ZrHfO4 in Pc, No. 7, Al_Zr-H_i pair, polar orthorhombic phase, Hf and Zr in alternate (001) planes, charge +1, spin 1/2, about C1 symmetry, nucleus: Hf with 7 O at 2.05 to 2.27 Å, 2.11 Å from the atom with the most spin by DD-PBE0 on HSE06 geometries (remark: a lower, rearranged state exists) -> Voronoi spin population of the atom -0.007 electrons